Simulation summary

Formula	Case	Theory	Remark	Mean length of the stretching bonds [Å]
clean, 2×1-reconstructed (001) face of silicon	band of the Si-As stretch of AsH2 bonded to Si (mixed with the motion of the slab's own bonds; one mode per cell) at the reacting site after the step AsH3(g) → AsH2* + H* (at the two atoms of one dimer (bare Si and bare Ge)), slab model with a cell area of 2.4 nm²	rev-vdW-DF2	the product may have lower forms	2.402
bixbyite In2O3(111) hydroxylated to 3.4 bridging OH groups per nm²	band of the O-H stretch of OH bonded to three In (one mode per cell) at the reacting site after the step O-H* + MoO2Cl2 → O-MoO2Cl* + HCl, slab model with a cell area of 1.8 nm²	rev-vdW-DF2	the product may have lower forms	0.974
amorphous SiO2 with 4.1 OH per nm²	band of the O-H stretch of weakly hydrogen-bonded OH bonded to Si (one mode per cell) at the reacting site after the step O-H* + SiH2I2 → O-SiH2I* + HI, 1.5 nm² cell	rev-vdW-DF2	one small patch, and a learned potential made the glass; the product may have lower forms	0.982
OH/H-terminated Ge(100)-(2×1) (one of each per dimer, all OH on the same side of the dimer row)	band of the antisymmetric C-H stretch of CH3 bonded to N (the higher in wavenumber of 2 such; 3 modes per cell) at the reacting site after the step O-H* + Hf(NMe2)4 → O-Hf(NMe2)3* + HNMe2, slab model with a cell area of 1.3 nm²	DFT-PBEsol	the product may have lower forms	1.104